Simulation summary

Hf1 N5 Ti3 V1 (No. 8), +1% equibiaxial strain in (100) by MACE-MPA-0 (machine-learned potential) -> V/N 10.0 A^3/atom
ordered ZnTe0.75Se0.25 (No. 221) by GGA-PBE -> V/N 23.2 A^3/atom
Ba1 O6 Sr1 Zr2 (No. 44), P = 4 GPa by PET-OMat-S (machine-learned potential) -> V/N 14.3 A^3/atom
Nb1 S5 Ta1 (No. 63) by GGA-PBE -> V/N 34.5 A^3/atom
Cd4 Hg2 S1 Te5 (No. 156) by LDA -> V/N 32.1 A^3/atom
AuCu6 (R-3m), -0.5% uniaxial strain along [0001] by GGA-PBEsol -> V/N 12.4 A^3/atom
Co2 Fe1 Mn1 Ni4 (No. 25), +0.5% equibiaxial strain in (010) by GGA-PBE -> V/N 11.3 A^3/atom
ordered In0.2Ga0.8As (No. 82) by r²SCAN -> V/N 23.9 A^3/atom
Cd2Zn3SeTe4 (R3m), -2.4% uniaxial strain along [1-100] by MACE-MPA-0 (machine-learned potential) -> V/N 30.9 A^3/atom
F3 Li1 Nb1 (No. 194) by GGA-PBEsol -> V/N 17.4 A^3/atom
Sr2TiIrO6 (I4/m) by MACE-MPA-0 (machine-learned potential) -> V/N 12.5 A^3/atom
ordered Sn0.25Ge0.125Si0.625 (No. 8), [100] axis strained uniaxially by +1% by GFN1-xTB (tight binding) -> V/N 24.4 A^3/atom